Calculated properties

4H-SiC (space group P63mc), Ti on Si's site, 4H polytype, charge -1, spin 1/2, on the quasi-cubic site of Si, about C1 symmetry
functional: PBEsol on HSE06 geometries
remark: not fully relaxed; sensitive to the k-mesh
net spin magnetization summed over all C sites: 0.17 electrons
net spin magnetization summed over all Si sites: 0.28 electrons
net spin magnetization summed over all Ti sites: 0.55 electrons